At the OFR2 level, tetragonal Zn4Cu2Rh in I4/mmm shows a N(E) within ~0.2 eV of EF of 0.315 states/eV per atom.
According to PET-OMat-S (machine-learned potential), tetragonal Co2BaSbAs in I4mm has an arithmetic mean of the Voigt and Reuss shear moduli of 29.52 GPa, a Young's modulus E in the Hill approximation of 75.26 GPa, a C11 of 102.7 GPa, a C12 of 22.00 GPa, a C13 of 45.91 GPa and a C33 of 68.79 GPa.
At the MS1 level, trigonal PdTe2 in P-3m1 (-1% [11-20] uniaxial strain) shows a N(E) within ~0.2 eV of EF of 0.463 states/eV per atom, an avg. Fermi velocity vF of 6.773 10⁵ m/s, a total energy per atom referenced to zero strain of 0.709 meV atom⁻¹ and a uniaxial normal stress (compression negative) of -0.887 GPa.
At the DFT (PBEsol) level, trigonal Al3TaTi2 in P-3m1 shows a bulk modulus B of 127 GPa.
According to MACE-MPA-0 (machine-learned potential), tetragonal NiMnFe in I4mm (in the FePdNi lattice) (remark: without LO-TO splitting) has a highest phonon wavenumber at q = 0 (without LO–TO splitting) of 189 cm-1.
At the HSE06 hybrid DFT level, monoclinic Sn2LaKO6 in C2/m (remark: doubtful) shows a harmonic average of the effective mass of holes over crystal directions of 4.447 mₑ.
According to DFT (PBEsol), tetragonal Pt5PdCo2 in I4/mmm (uniaxially strained by +2.4% along [001], zero transverse strain) has a N(E) within ~0.2 eV of EF of 1.426 states/eV per atom, a spin polarisation near the Fermi level of -48.31 %, a largest on-site spin moment of 1.985 Bohr magnetons and a uniaxial normal stress (compression negative) of 7.910 GPa.
According to SG4, orthorhombic InSc2F7 in Cmmm has a mean high-frequency relative permittivity of 2.984 and a zero-frequency electronic refractive index (directional average) of 1.727.
At the DFT (PBEsol) level, orthorhombic ordered CeCoSi2.5Ge0.5 in Amm2 shows a N(E) within ~0.4 eV of EF of 1.488 states/eV per atom, an arithmetic mean of the Voigt and Reuss shear moduli of 74.32 GPa, a Young's modulus E in the Hill approximation of 187.6 GPa, a frequency of the highest optical mode at Γ in the computed cell of 425.4 cm-1, a ΔE_mix vs. I4mm CeCoGe3 and I4mm CeCoSi3 of 0.186 meV atom⁻¹ and a Poisson's ratio from the Hill-averaged bulk and shear moduli of 0.262.
According to DFT (PBEsol), FeCu2In4 in I4/mmm (remark: not the ground state) has a speed of sound (shear waves, polycrystal) of 2.078 km/s and a Debye temperature from elastic constants of 266.2 K.
According to DFT (PBEsol), tetragonal Ag2Li4La in I4/mmm (remark: without LO-TO splitting) has a highest phonon wavenumber at q = 0 (without LO–TO splitting) of 401 cm-1.
According to HSE06 hybrid DFT, Ba3PtO4 in I4/mmm (remark: doubtful) has an effective mass of electrons of 0.72 mₑ.
According to SevenNet-l3i5 (machine-learned potential), trigonal W2ReV3P6 in P-31m has a speed of sound (shear waves, polycrystal) of 3.093 km/s and a Debye temperature from elastic constants of 429.9 K.
According to PET-OMat-S (machine-learned potential), orthorhombic Nb2Ti2CN3 in Imm2 (remark: without LO-TO splitting) has a highest phonon wavenumber at q = 0 (without LO–TO splitting) of 654 cm-1.
At the HSE06 hybrid DFT level, triclinic ordered BeZn1.5Cd0.5Te3 in P1 shows a harmonic average of the effective mass of holes over crystal directions of 0.268 mₑ and a ΔE_mix vs. Cc BeCd2Te3 and Cc BeZn2Te3 of 5.183 meV atom⁻¹.
At the PET-MAD-S 1.6 (machine-learned potential) level, monoclinic Li4Au4Y3Ca in Cm shows a speed of sound (shear waves, polycrystal) of 1.390 km/s and a Debye temperature from elastic constants of 169.8 K.